Pd [Fm-3m], F trapped at a vacancy, vacancies in equilibrium, under 1 bar each of HF and H2, if no compound forms by PBEsol on rescaled r2SCAN geometries (remark: not checked against measurements; run without spin, though r2SCAN would give the crystal moments) -> log10 of the equilibrium concentration of dissolved F in atoms per host atom at 100 °C -44.4, log10 of the equilibrium concentration of dissolved F in atoms per host atom at 400 °C -25.6, log10 of the equilibrium concentration of dissolved F in atoms per host atom at 800 °C -16.7